Simulation summary

r²SCAN run on amorphous In-Ga mixed oxide with a molar In-to-Ga ratio of 1:1, Ga atom (neighbours O at 1.84, 1.86 and 1.92 Å; H at 1.57 Å; nearest metal Ga at 3.25 Å; 1.57 Å from the defect) at an O vacancy holding one H (charge 0; as H on metal; the missing O was bonded to 3 In and 1 Ga; nearest metals Ga at 2.1 Å, In at 2.5 Å, In at 2.7 Å, In at 3.2 Å and In at 3.2 Å) (remark: not checked against measurements; a learned potential made the glass; this method's Ga and In couplings were 30 to 70% too small in two measured radicals; the isotropic part lacks core polarization; this form is never the stable one in HSE06) finished: isotropic hyperfine coupling a_iso of gallium-69 = 106 MHz, ⁶⁹Ga principal HFCC (smallest in magnitude) = 99.0 MHz, ⁶⁹Ga hyperfine coupling A_yy (intermediate-magnitude principal value) = 100 MHz, largest-magnitude principal value of the ⁶⁹Ga hyperfine tensor = 119 MHz
r²SCAN run on amorphous InGaZnO4 of low density (5.24 g/cm³), Ga atom (neighbours O at 1.80, 1.84, 1.85 and 1.86 Å; nearest metal In at 2.97 Å; 4.5 Å from the defect) at an O vacancy holding one H (charge 0; as H on metal; the missing O was bonded to 2 Ga and 1 Zn; nearest metals Zn at 1.6 Å, Ga at 1.9 Å, Ga at 2.7 Å, Zn at 2.8 Å and Zn at 3.6 Å) (remark: not checked against measurements; a learned potential made the glass; this method's Ga and In couplings were 30 to 70% too small in two measured radicals; the isotropic part lacks core polarization; this form is never the stable one in HSE06) finished: isotropic hyperfine coupling a_iso of gallium-69 = 51.3 MHz, ⁶⁹Ga principal HFCC (smallest in magnitude) = 48.8 MHz, ⁶⁹Ga hyperfine coupling A_yy (intermediate-magnitude principal value) = 49.1 MHz, largest-magnitude principal value of the ⁶⁹Ga hyperfine tensor = 56.0 MHz
r²SCAN run on amorphous Ga2O3 (a-Ga2O3), Ga atom (neighbours O at 1.87, 1.88, 1.93, 1.94 and 2.11 Å; nearest metal Ga at 2.85 Å; 3.89 Å from the defect) at an O vacancy holding one H (charge 0; as H on metal; the missing O was bonded to 3 Ga; nearest metals Ga at 1.6 Å, Ga at 1.8 Å, Ga at 2.3 Å, Ga at 3.3 Å and Ga at 3.7 Å) (remark: not checked against measurements; a learned potential made the glass; this method's Ga and In couplings were 30 to 70% too small in two measured radicals; the isotropic part lacks core polarization; this form is never the stable one in HSE06) finished: isotropic hyperfine coupling a_iso of gallium-69 = 61.8 MHz, ⁶⁹Ga principal HFCC (smallest in magnitude) = 59.9 MHz, ⁶⁹Ga hyperfine coupling A_yy (intermediate-magnitude principal value) = 60.2 MHz, largest-magnitude principal value of the ⁶⁹Ga hyperfine tensor = 65.2 MHz
r²SCAN run on amorphous multicomponent oxide with In, Ga and Zn cations in a mole ratio of 1:3:6, Ga atom (neighbours O at 1.80, 1.82, 1.85 and 1.90 Å; nearest metal Zn at 3.13 Å; 6.89 Å from the defect) at an O vacancy holding one H (charge 0; as H on metal; the missing O was bonded to 4 Zn; nearest metals Zn at 1.8 Å, Zn at 2.2 Å, Zn at 2.8 Å, Zn at 2.9 Å and In at 3.4 Å) (remark: not checked against measurements; a learned potential made the glass; it may ionize in a larger cell; this method's Ga and In couplings were 30 to 70% too small in two measured radicals; the isotropic part lacks core polarization; this form is never the stable one in HSE06) finished: isotropic hyperfine coupling a_iso of gallium-69 = 132 MHz, ⁶⁹Ga principal HFCC (smallest in magnitude) = 128 MHz, ⁶⁹Ga hyperfine coupling A_yy (intermediate-magnitude principal value) = 128 MHz, largest-magnitude principal value of the ⁶⁹Ga hyperfine tensor = 142 MHz